Computed values

formula & case & theory & remark & log10 of the H/SiGe-to-SiO2 uptake rate ratio at 150 °C & log10 of the H/SiGe-to-SiO2 uptake rate ratio at 250 °C & log10 of the H/SiGe-to-SiO2 uptake rate ratio at 350 °C \\
\hline
Si0.5Ge0.5(100)-(2×1) with one H on each dimer atom versus amorphous SiO2 with 4.1 OH per nm² & initial uptake of tetrakis(ethylmethylamido)hafnium with no inhibitor, precursor gas at 10 Pa & transition-state theory on rev-vdW-DF2//r2SCAN+rVV10 (no better than guessing on published processes) & this method missed its lab check on sticking probabilities; first steps on ideal surfaces, not a film's selectivity; one patch of a glass that a learned potential made; the slab has a lower form; this approach missed its lab check on selectivity; uptake on SiO2 may be too high & -1.5 & -2.5 & -3.1 \\